Q: What does r2SCAN+rVV10 give for the (010) NbCoP surface in Pnma (3.6 Å film)?
A: The surface energy is 2.81 J/m².

Q: What does PET-MAD-S 1.6 (machine-learned potential) give for Au5AgZn4 in P4/mmm?
A: The elastic constant C44 is 44.71 GPa and the Poisson's ratio (Hill average) is 0.424.

Task: estimate the MACE-MPA-0 (machine-learned potential) result for the (110) TaPd surface in P4/mmm (5.9 Å film).
Answer: surface energy 2.35 J/m²

Task: estimate the GGA-PBEsol result for a (101) film of Zr2TiZn3 (about 12 Å thick ({310} on the underlying cubic axes), with Cd for the outermost Zn).
Answer: work function 3.83 eV